Calculated properties

ScZrGa$_{2}$ in Amm2 by DFT (r2SCAN) -> reflectance dip wavelength 490 nm, dip reflectivity R$_{dip}$ 36 %
Sc$_{3}$AgAl$_{3}$Si$_{2}$ in P$\bar{6}$2m by DFT (r2SCAN) -> reflectance dip wavelength 390 nm, dip reflectivity R$_{dip}$ 47 %
Ca$_{2}$ScHfSb$_{4}$ in P2/m by r²SCAN+rVV10 -> reflectance dip wavelength 440 nm, dip reflectivity R$_{dip}$ 29 %
ordered ScTe$_{0.5}$Se$_{0.5}$ in P$\bar{6}$m2 by DFT (r2SCAN) -> reflectance dip wavelength 480 nm, dip reflectivity R$_{dip}$ 20 %
Ca6SbO8 in Fm-3m by DFT (r2SCAN) -> reflectance dip wavelength 390 nm, dip reflectivity R$_{dip}$ 7 %
CuAsTeO6 in P-31c by r²SCAN+U -> reflectance dip wavelength 490 nm, dip reflectivity R$_{dip}$ 10 %
Ti$_{4}$Ir$_{3}$Cu in Fmmm by DFT (r2SCAN) -> reflectance dip wavelength 480 nm, dip reflectivity R$_{dip}$ 44 %
Ti$_{5}$MoZn$_{2}$ in I4/mmm by DFT (r2SCAN) -> reflectance dip wavelength 600 nm, dip reflectivity R$_{dip}$ 51 %
Y$_{6}$Ru$_{5}$In in Cmmm by DFT (r2SCAN) -> reflectance dip wavelength 480 nm, dip reflectivity R$_{dip}$ 37 %
Y6ScSe8 in Fm-3m by r²SCAN+rVV10 -> reflectance dip wavelength 500 nm, dip reflectivity R$_{dip}$ 7 %
NiAu$_{3}$Zn in Cmcm by DFT (r2SCAN) -> reflectance dip wavelength 610 nm, dip reflectivity R$_{dip}$ 59 %
BaAlGe in P-6m2 by DFT (r2SCAN) -> reflectance dip wavelength 460 nm, dip reflectivity R$_{dip}$ 32 %
YAgBi$_{2}$ in P4/nmm by r²SCAN+rVV10 -> reflectance dip wavelength 530 nm, dip reflectivity R$_{dip}$ 52 %
Na$_{3}$PdH$_{4}$ in Pmn2$_{1}$ by DFT (r2SCAN) -> reflectance dip wavelength 440 nm, dip reflectivity R$_{dip}$ 9 %
BaAg$_{2}$In$_{4}$ in Cmmm by DFT (r2SCAN) -> reflectance dip wavelength 390 nm, dip reflectivity R$_{dip}$ 71 %
Hf$_{2}$Al$_{4}$C$_{5}$ in R$\bar{3}$m by DFT (r2SCAN) -> reflectance dip wavelength 410 nm, dip reflectivity R$_{dip}$ 21 %